When YPdAl5 (P4/mmm) is calculated with hybrid DFT (HSE06), the density of states within about 0.2 eV of the Fermi energy is 0.268 states/eV per atom, the GH is 66.26 GPa, the Hill-averaged Young's modulus is 161.4 GPa, the C11 is 203.8 GPa, the C12 is 21.04 GPa and the C13 is 51.66 GPa.
We ran DFT (LDA) on PtAu2Ag4 (Cmmm, no. 65) and found that its density of states within about 0.2 eV of the Fermi energy is 0.301 states/eV per atom.